Simulation summary

β-Si$_{3}$N$_{4}$(0001) slab with 6.0 NH$_{2}$ and 6.0 NH surface sites per nm², reaction N-TaCl4* + N2H4 → N-TaCl3(NHNH2)* + HCl (co-reactant's ligand exchange; following N-H* + TaCl5 → N-TaCl4* + HCl; the grafted Ta is bonded to one N of the surface; one surface proton has also moved), 1.50 nm² cell / HSE06-D3(BJ)//r2SCAN+rVV10 (remark: other bonds change too) / calculated final-state band gap E$_{g}$ of the thin slab (with surface states, without any gas-phase product): 2.91 eV / E$_{HOMO}$ − E$_{vac}$ of the slab after the reaction step with any gaseous product removed: -5.93 eV / slab LUMO energy relative to vacuum after the reaction step (any gaseous product removed): -3.02 eV